Calculated properties

According to r²SCAN, Ti2VRh5 (Pbam) has a calculated density of 9.75 g/cm^3, a formation energy ΔEcp relative to the most competing phases of -8 meV atom⁻¹, an E_coh per atom of 5.85 eV/atom and a N(EF) of 0.53 per eV per atom.

At the r²SCAN level, trirutile-type nickel tantalate shows a calculated density of 8.45 g/cm^3, a formation energy ΔEcp relative to the most competing phases of -32 meV atom⁻¹ and an E_coh per atom of 6.87 eV/atom.

At the r²SCAN level, CaMn(CO3)2 (R-3) shows a calculated density of 3.19 g/cm^3, a formation energy ΔEcp relative to the most competing phases of -1 meV atom⁻¹ and an E_coh per atom of 5.85 eV/atom. As measured, CaMn(CO3)2 (R-3) has a density of 3.12 g/cm³ (kutnahorite, dolomite type, specific gravity).

According to r²SCAN, EuRh2B2N (I4/mmm) has a calculated density of 8.85 g/cm^3, a formation energy ΔEcp relative to the most competing phases of -12 meV atom⁻¹, an E_coh per atom of 5.98 eV/atom and a N(EF) of 0.57 per eV per atom.

According to GGA-PBEsol, hP12-tungsten diboride (P63/mmc) has a calculated density of 12.56 g/cm^3, a formation energy ΔEcp relative to the most competing phases of 14 meV atom⁻¹ and a N(EF) of 0.26 per eV per atom. When WB2 (hexagonal) is measured, the density is 12.75 g/cm³.

At the r²SCAN level, CdZn2O3 (Cc) shows a calculated density of 6.15 g/cm^3, a formation energy ΔEcp relative to the most competing phases of 47 meV atom⁻¹ and an E_coh per atom of 3.55 eV/atom.

At the r2SCAN+rVV10 level, Sc4C3 (I-43d) shows a calculated density of 3.87 g/cm^3, a formation energy ΔEcp relative to the most competing phases of -57 meV atom⁻¹ and an E_coh per atom of 6.38 eV/atom.

According to r²SCAN, ordered Mg0.5Cd0.5Se (P-4m2) has a calculated density of 4.44 g/cm^3, a formation energy ΔEcp relative to the most competing phases of 5 meV atom⁻¹ and an E_coh per atom of 3.07 eV/atom.

According to r2SCAN+rVV10, sodium tetrachloroindate (C2/m) has a calculated density of 3.07 g/cm^3, a formation energy ΔEcp relative to the most competing phases of 18 meV atom⁻¹ and an E_coh per atom of 3.18 eV/atom.

At the r²SCAN level, Fe4Al3Si (P4/mmm) shows a calculated density of 5.82 g/cm^3, a formation energy ΔEcp relative to the most competing phases of 30 meV atom⁻¹, an E_coh per atom of 4.49 eV/atom and a N(EF) of 0.38 per eV per atom.

At the r²SCAN level, Ba3Au2 (R-3) shows a calculated density of 7.02 g/cm^3 and an E_coh per atom of 3.25 eV/atom.

According to r²SCAN, HfMoC2 (R3m) has a calculated density of 10.85 g/cm^3, a formation energy ΔEcp relative to the most competing phases of 102 meV atom⁻¹, an E_coh per atom of 7.35 eV/atom and a N(EF) of 0.02 per eV per atom.